Calculations on MnPd2Pt9 (P4/mmm, No. 123) with PBEsol+SOC yield a D(E) averaged from about 0.4 eV below to about 0.4 eV above EF of 1.233 states/eV per atom, a maximum spin magnetic moment on a single atom of 3.667 μ_B and a magnitude of the largest atomic orbital magnetic moment of 0.035 μ_B.
Calculations on CoIn2 (Fddd) with DFT-PBEsol yield a D(E) averaged from about 0.4 eV below to about 0.4 eV above EF of 0.945 states/eV per atom.
With TM, we obtain for TaZrTi2O8 (P422, No. 89) a D(E) averaged from about 0.4 eV below to about 0.4 eV above EF of 0.326 states/eV per atom, a near-EF spin polarization of 70.99 % and a maximum spin magnetic moment on a single atom of 0.422 μ_B.
Calculations on Ba3CaSn2O9 (P-3m1, No. 164) (under biaxial strain of -1% in the (10-10) plane) with DFT-PBEsol yield a D(E) averaged from about 0.4 eV below to about 0.4 eV above EF of 0.821 states/eV per atom, a strain energy of 1.880 meV/atom and a mean biaxial stress (tension positive) of -1.799 GPa.
Calculations on Ag3GeS4 (Pmn21) (-1% uniaxial strain along [001]) with DFT-r2SCAN yield a D(E) averaged from about 0.4 eV below to about 0.4 eV above EF of 0.602 states/eV per atom, a strain energy of 0.416 meV/atom and a σ (uniaxial, tension positive) of -0.570 GPa.
Calculations on ordered Ru3Al2Si0.5Ge0.5 (C2/m, No. 12) (+1% strain applied along the [100] axis) with optB88-vdW yield a D(E) averaged from about 0.4 eV below to about 0.4 eV above EF of 0.566 states/eV per atom.
Calculations on Pd2B (I4/mcm, No. 140) with DFT (LDA) yield a D(E) averaged from about 0.4 eV below to about 0.4 eV above EF of 0.392 states/eV per atom.
Calculations on VMnFeMg (P4/nmm, No. 129) with DFT-PBEsol (remark: doubtful) yield a D(E) averaged from about 0.4 eV below to about 0.4 eV above EF of 0.959 states/eV per atom, a near-EF spin polarization of -55.20 %, a maximum spin magnetic moment on a single atom of 1.585 μ_B and a ΔE relative to the F-43m configuration of -93.35 meV/atom.